Calculated properties

Mo2N in I41/amd, free-standing 0.48 nm diameter [001] nanowire, 12 atoms per repeat, as Mo8N4; r2SCAN (remark: magnetic here, unlike the bulk, perhaps spuriously); electronic density of states at the Fermi energy, N(EF) 0.387 states/(eV atom)
intermediate in the aqueous oxidation of the Si-Ge bond of Si(GeH3)2F-GeH3 (a cluster model of SiGe) by H2O2, 3 further explicit waters, etchant at 1 mol/L, multistep oxidation; at this point: adduct; ωB97M-V/SMD//B3LYP-D4; Wiberg bond order between the central Si and the leaving Ge 0.94; IAO-derived charge of the silicon center 0.72 e; IAO charge on the leaving Ge 0.19 e; Wiberg bond index (WBI) for the new Si-O bond 0.41
decomposition of surface-bound SiH3CH2CHCH2 to surface-bound CH2CHCH2 and SiH3 on silicon-terminated CoSi2(111); optB88-vdW//rev-vdW-DF2 (remark: not checked against measurements); reaction energy with each species adsorbed separately -0.68 eV
low-density amorphous InGaZnO4 (5.53 g/cm³), O atom (bonded to 3 Ga; 3.94 Å from the defect) at interstitial H (charge -1; as H on metal; nearest metals Zn at 1.8 Å, In at 1.9 Å, Ga at 2.6 Å, Zn at 2.7 Å and Ga at 3.4 Å); LAK on r2SCAN geometries (remark: such values missed their lab check; a learned potential made the glass; usually not the lowest form at this charge); ¹⁷O quadrupole coupling C_Q (eQV_zz/h) 4.53 MHz
adsorbed layer of atomic phosphorus on NiSi(010) (Ni/Si-terminated, cell axes b < a < c), 1.16 nm² surface supercell; optB88-vdW//rev-vdW-DF2 (remark: not checked against measurements); average formation energy per adsorbate with respect to PH3 and H2 gases, 14.7 adsorbates/nm² -0.56 eV
cubic strontium titanium oxide in Pm-3m, magnesium at an interstitial site (Mg_{i}); DD-RSH-CAM (remark: a lower state may be missing; this method missed its lab check); trap level Et − Ev (2+/+) 4.19 eV; trap depth Ec − Et (2+/+) 0.08 eV
reaction CCCH2O* + O* → CCCHO* + OH* on the Cu(111) surface; rev-vdW-DF2; TS C···H distance (bond cleavage) 1.33 Å; forming H-O bond distance at the TS 1.32 Å; imaginary frequency of the transition state (magnitude, rigid slab) 1341 cm-1; total net Bader charge of the adsorbed species in the TS geometry -1.79 e; zero-point energy correction to the forward activation energy -0.14 eV
β-trisilicon tetranitride, platinum at the silicon position (Pt_{Si}), spin-1/2 center with charge +1, near-Cs symmetry; PBEsol on HSE06 geometries; spin population summed over all N atoms 0.59 electrons; spin population summed over all Pt atoms 0.35 electrons; spin population summed over all Si atoms 0.05 electrons
hexafluorobutadiene adsorbed on bare cubic TaN(100), distorted, intact molecule, surface coverage 0.65 nm^-2; r2SCAN+rVV10 (remark: this method missed its lab check; the thin slab distorts; the surface is metastable, as it has a lower form; at best metastable, as a reacted form is lower in r2SCAN+rVV10); adsorbate binding energy Eb (more negative = stronger binding) -3.45 eV
niobium disilicide (NbSi2) in P6222, tungsten at the niobium position (W_{Nb}); r2SCAN; defect relaxation volume (243-site supercell) -4.1 Å³; distance from the point-defect atom to the closest silicon atom 2.59 Å; Bader charge of the W defect atom 0.21 e
gaseous Ru(CO)(PF3)⁺, cation of: carbonyl(trifluorophosphine)ruthenium; ωB97M-V//ωB97X-D3(BJ); multiplicity of the electronic ground state 2
osbornite (titanium mononitride), chromium at the titanium position (Cr_{Ti}); PBEsol (remark: not checked against measurements); diagonal component of the isotropic elastic dipole tensor, P11 = P22 = P33 (positive for lattice expansion) -3.5 eV
Ru2Si in Pnma, vacant ruthenium site (Va_{Ru}); PBEsol + transition-state theory with r2SCAN vibrations (remark: the same calculation in r2SCAN missed its lab check on diffusion in compounds); lg D of the migrating defect in the [010] direction (b axis), D in cm² s⁻¹, 300 °C -15.6
clean Pt(111) surface, MoO2Cl2 adsorbed on a full inhibitor layer of butanethiol (bound by BuSH → C4H9S* + ½ H2; 5.4 per nm²), less one molecule per cell,, A = 1.67 nm², P = 10 Pa; transition-state theory on r2SCAN+rVV10 (remark: not checked against measurements; it binds more strongly between the inhibitors; rates may be too high at low temperature; the adsorbed precursor is ionized, so this holds only at about one per cell; with estimated vibrations); common logarithm of the fraction of sites occupied by the intact molecule at equilibrium at 400 °C, disregarding reactions -5.3
CH(ads) on N-precovered Ru(0001) with an N areal density of 5.9 × 10^14 cm⁻², 1.02 nm² surface supercell; RPBE//rev-vdW-DF2 (remark: the same calculation in rev-vdW-DF2 missed its lab check on clean surfaces); formation energy referenced to gas-phase CH4 and H2 1.39 eV; change in E_ads with respect to the pristine surface (positive = less strongly bound) 0.53 eV
La in place of Hf paired with a vacancy of O at the 180° domain wall on (010) in polar orthorhombic (Pca21) Hf0.5Zr0.5O2, with the tetragonal pattern reversed and the polar layers in register, which is locally Pbca, cations ordered in planes that alternate along c, charge +1, defect at (0, 0, 0) and (-0.25, -0.25, 0.25) of the non-polar parent's cell, 3-fold O site, one defect per 53 Å² of wall; PBEsol on r2SCAN+rVV10 geometries (remark: not checked against measurements; uncorrected for its images' field, which can attract the wall; the defect changes its form as the wall passes); absolute domain-to-domain energy difference of the defect 0.001 eV
amorphous Al2O3 with 7.2 OH per nm², WCl5 adsorbed on a full inhibitor layer of aniline (bound by aniline + OH* → C6H6N* + H2O; 4.5 per nm²), less one molecule per cell,, 1.11 nm² cell; r2SCAN+rVV10 (remark: one patch of a glass that a learned potential made; the slab has a lower form); shortest distance from the molecule's W to an inhibitor's C 2.76 Å; Δz of the precursor's W from the undisturbed layer's top heavy atom, positive above it 1.0 Å; net molecular charge in the adsorbed state (Bader partitioning) -0.16 e
the reaction MoO(N(CH3)2)* → Mo(N(CH3)2)* + O* on Mo(111); rev-vdW-DF2; TS Mo···O distance (bond cleavage) 2.96 Å; imaginary frequency of the transition state (magnitude, rigid slab) 96 cm-1; total net Bader charge of the adsorbed species in the TS geometry -1.26 e; zero-point energy correction to the forward activation energy -0.02 eV
loss of one H atom from adsorbed CH3C(O)CHCHCHCH to the Rh(211) surface, leaving CH3C(O)CHCHCHC* and H*; RPBE//rev-vdW-DF2; forward activation barrier from the adsorbed reactant 0.56 eV
HfF4(100) facet, reaction HfBr2* + F* + SiBr4(g) → HfBr3* + SiFBr3(g) at a top Hf atom (originally bonded to 6 F), surface unit cell of 1.52 nm²; HSE06-D3(BJ)//r2SCAN+rVV10 (remark: not checked against measurements; a state may be metastable); ΔE_uptake of the ligand 0.10 eV
2×1 reconstruction of the Si0.5Ge0.5 (100) surface terminated with one hydrogen per dimerized atom, PCl3 adsorbed, 1.22 nm² surface unit cell; r2SCAN+rVV10 (remark: one random arrangement of the alloy); shortest distance from the molecule's P to the surface's H 2.79 Å
interstitial Cu in amorphous Ta3N5, net charge +1, Fermi energy at midgap, cell average over ground-state sites; PBEsol on r2SCAN geometries (remark: not checked against measurements; a learned potential made the glass); E_sol (ref. bulk Cu) -0.51 eV; dissolution energy with respect to a free Cu atom -4.59 eV
N on O's site in amorphous In-Zn oxide (In:Zn = 1:3), at an O site originally bonded to Zn at 1.95 Å, Zn at 2.00 Å, Zn at 2.03 Å, In at 2.05 Å; r2SCAN (remark: a learned potential made the glass; not checked against measurements, and a related check on crystals missed; a single hole may be bound too weakly; one site in one model); effective electron–electron correlation energy U 0.17 eV
bare monoclinic HfO2(-111), Cl atom (in Cl2Hf; bonded to Hf, and to Hf of the surface) of the adsorbed product of the step HfCl3* → HfCl2* + Cl* (earlier: HfCl4 dissociates at its bond to Cl), coverage 0.76 per nm²; HSE06 ΔSCF on r2SCAN+rVV10 geometries (remark: not checked against measurements; the product may have lower forms); Cl 2p3/2 core-level shift with respect to Hf-bound Cl in gaseous HfCl4 -2.38 eV
a-In–Ga–Zn–O with cation ratio In:Ga:Zn = 5:1:3, O atom (of a hydroxyl; neighbours Ga at 1.89 Å (which has 4 O), In at 2.16 Å (6 O); H at 1.010 Å; 1.01 Å from the defect) at interstitial H (charge -1; as a hydroxyl; nearest metals Ga at 2.4 Å, Ga at 2.5 Å, In at 2.6 Å, Zn at 3.0 Å and In at 3.1 Å); r2SCAN (remark: not checked against measurements; a learned potential made the glass; it may ionize in a larger cell; metals trap two of the electrons, and in HSE06 such forms are almost never as stable as charge +1; includes a lasting rearrangement of the glass; without the cell's charged background, about 0.2 eV higher per unit of positive charge; with the core hole its sign may differ); initial-state O 1s core-level shift (CLS) from the mean O binding energy in the defect-free film 1.00 eV; initial-state O 1s core-level binding energy shift relative to the same atom in the defect-free structure 1.05 eV
polar dissociation of an isolated HfF3(NH3) molecule to HfF2(NH3)⁺ and F⁻ by electron impact; ωB97M-V//ωB97X-D3(BJ) (remark: not checked against measurements); thermodynamic energy threshold E_thr at 0 K 9.31 eV
CH2CHN(CH2)CH2* on Si-terminated NiSi2(111); optB88-vdW//rev-vdW-DF2 (remark: the same calculation in rev-vdW-DF2 missed its lab check); formation energy referenced to gas-phase CH4, NH3 and H2 3.48 eV
organosilicate glass (SiCOH) in porous form (methyl:Si = 2:3, cell formula Si27C18O45H54), one Ar atom, lowest-energy site in one cell, centered 2.91 Å from the nearest atom of the pristine glass, shortest contact Ar–H 3.00 Å; r2SCAN+rVV10 (remark: not checked against measurements; the glass is a bond-switching model); solution energy (relative to the free gas, negative if bound) -0.20 eV; zero-point energy (ZPE) contribution to the energy of solution 0.01 eV
H3PO4 attack on cyclic Si(OH)2O(SiH2O)2 (a molecular model of strained SiO2) in aqueous solution with cleavage of the Si–O bond at Si(OH)2-O, 1 M etchant, 3 more waters treated explicitly, associative channel; ωB97M-V/SMD//B3LYP-D4 (remark: this method missed its lab check); gas-phase electronic energy component of the Gibbs free energy of activation at 25 °C -24.5 kJ mol⁻¹; continuum solvation term of the activation Gibbs energy ΔG‡ at 25 °C 39.2 kJ mol⁻¹; vibrational zero-point term in the activation Gibbs energy at T = 25 °C 2.9 kJ mol⁻¹; thermal enthalpy component of the free energy barrier at 25 °C -5.6 kJ mol⁻¹; entropic contribution (−TΔS‡) to the Gibbs free energy of activation at 25 °C 67.8 kJ mol⁻¹
rutile TiO2 with 3 Ga for Ti and 1 interstitial Ga in 16 formula units, lowest arrangement found, stress-free, space group P1, the ideal rutile cell's axes a ≤ b, single domain at 0 K and fixed strain; r2SCAN+rVV10 with PBEsol's Born charges and ε∞ (remark: this method missed its lab check; the rutile cell can't hold a distortion that may lower it; undoped rutile TiO2 comes out much too soft); average static dielectric constant 45.8; a-axis static dielectric constant 46.5; static dielectric tensor component εbb 38.6; static dielectric constant along c 52.4
the reaction MoI4* + SiI3* → MoI3* + SiI4* on Si-terminated Mo5Si3(110); harmonic transition-state theory on r2SCAN+rVV10//rev-vdW-DF2 (remark: the same calculation in rev-vdW-DF2 missed its lab check on barriers; close to its periodic image, so may depend on the cell's size; the saddle is only one stage's, and another may be higher; DFT didn't follow the whole path); log₁₀(k1/s⁻¹), forward step, per site with θ = 1 for each adsorbed reactant, T = 200 °C -9.0; log₁₀(k1/s⁻¹), forward step, per site with θ = 1 for each adsorbed reactant, T = 300 °C -5.1; log₁₀(k1/s⁻¹), forward step, per site with θ = 1 for each adsorbed reactant, T = 400 °C -2.4; base-10 logarithm of the per-site reverse rate constant in s⁻¹ at 300 °C and unit coverages -23.7
SiCl2CH3* → CH3* + SiCl2* on the Si-terminated (10-11) surface of hexagonal MoSi2; RPBE//rev-vdW-DF2 (remark: not checked against measurements); reaction energy with each species adsorbed separately -0.18 eV